At the DFT (r2SCAN) level, Fe3PdSb8 (P2/m) (remark: the magnetic order is undecided) shows a largest atomic magnetic moment of 2.02 Bohr magnetons, a μ_0M_s of 0.00 T, an absolute value of the spin polarization at E<sub>F</sub> of 0.00 % and a lowest energy among non-FM spin configurations, referenced to FM of -19 meV per magnetic atom. At the DFT (r2SCAN) level, a neutral O vacancy in Y2Ru2O7 (Fd-3m) shows a change in net spin moment caused by a single vacancy of 0.00 Bohr magnetons. According to DFT (r2SCAN), Pb<sub>2</sub>Mg(BO<sub>3</sub>)<sub>2</sub> (No. 15) has a modulus of elasticity in shear of 31 GPa and an E of 82 GPa. At the hybrid DFT (HSE06) level, Ti<sub>2</sub>ON<sub>2</sub> (No. 1) shows a magnetic moment per atom of 0.00 Bohr magnetons per atom. At the r²SCAN+rVV10 level, ordered Ba<sub>0.2</sub>Sr<sub>0.8</sub>O (No. 166) shows a mean atomic volume of 17.7 Å³/atom. At the DFT (r2SCAN) level, Zr<sub>3</sub>V(P<sub>2</sub>O<sub>7</sub>)<sub>4</sub> (010) (No. 1) shows a γ<sub>surf</sub> of 0.85 J m⁻². According to r²SCAN+rVV10, Zn2SiSe4 (I-4) has an E<sub>form</sub> of -0.67 eV/atom. At the DFT (r2SCAN) level, Cu2ZnGeTeS3 (P1) shows an E<sub>form</sub> of -0.45 eV/atom. At the DFT (r2SCAN) level, Ta<sub>3</sub>Ag<sub>2</sub>N (No. 213) shows an E<sub>form</sub> of -0.28 eV/atom. At the DFT (r2SCAN) level, LiWO2(PO4) (Pna21) shows a mean atomic volume of 10.7 Å³/atom. According to r²SCAN+rVV10, lithium orthozirconate (No. 63) has a mean atomic volume of 10.5 Å³/atom. At the DFT (r2SCAN) level, Fe2As (P4/nmm) shows a largest atomic magnetic moment of 2.94 Bohr magnetons, a μ_0M_s of 0.00 T, an absolute value of the spin polarization at E<sub>F</sub> of 0.00 % and a lowest energy among non-FM spin configurations, referenced to FM of -5 meV per magnetic atom. Experimentally, Fe2As (P4/nmm) has an ordered moment of 1.28 μB (for Fe, 290 K, Fe I site). At the DD-RSH-CAM with spin-orbit coupling level, HgAlSbTe (R3m) shows a calculated smallest vertical gap relative to the band gap E<sub>g</sub>, both from DD-RSH-CAM of 0.00 eV. According to DFT (r2SCAN), Zn2Ge2AsP3 (C2) has a static permittivity ε<sub>s</sub> in the screened Coulomb potential of a point charge of 12.8. At the DFT (r2SCAN) level, Dy<sub>2</sub>SbSe (No. 59) shows a modulus of elasticity in shear of 44 GPa and an E of 111 GPa. At the DFT (r2SCAN) level, TaW<sub>8</sub> (No. 139) shows a density of 18.91 g/cc, an energy relative to competing phases of 0 meV per atom, a cohesive energy per atom of 8.02 eV/atom and a DOS(E<sub>F</sub>) of 0.35 per eV per atom. According to r²SCAN+rVV10, KNaAg<sub>2</sub>GeS<sub>4</sub> (No. 22) has a magnetic moment per atom of 0.00 Bohr magnetons per atom. According to the study of doping limits (r²SCAN+rVV10, against HSE06's band edges), AgCuZnSnTe<sub>4</sub> (No. 82) has an n-type doping limit (E<sub>CBM</sub> − E<sub>F</sub>) of 0.27 eV and an E<sub>pin</sub>(p-type) − E<sub>VBM</sub> of -0.07 eV. According to r²SCAN+rVV10, Cu<sub>2</sub>GeTe<sub>2</sub>S (No. 9) has a density of 5.76 g/cc, an energy relative to competing phases of 69 meV per atom and a cohesive energy per atom of 3.55 eV/atom. According to DFT (r2SCAN), the (100) surface of Zn2BeO3 (Imm2) has a γ<sub>surf</sub> of 1.04 J m⁻². According to DFT (r2SCAN), TiSn<sub>9</sub>O<sub>20</sub> (No. 12) has a calculated bandgap of 2.17 eV. At the DFT (r2SCAN) level, Zr<sub>5</sub>Al<sub>2</sub>C<sub>3</sub> (No. 166) shows a modulus of elasticity in shear of 107 GPa and an E of 256 GPa. At the the study of a defect (r²SCAN+rVV10, against HSE06's band edges) level, sodium at an interstitial site in ordered InAs<sub>0.5</sub>P<sub>0.5</sub> (No. 115) shows a defect formation energy at mid-gap under the most favorable growth conditions of 0.35 eV and an energy to form the interstitial from its elemental reservoir at a mid-gap Fermi level of -0.35 eV. At the DFT (r2SCAN) level, Ta54N (P4/mmm) (no spin) shows an E<sub>form</sub> of -0.05 eV/atom.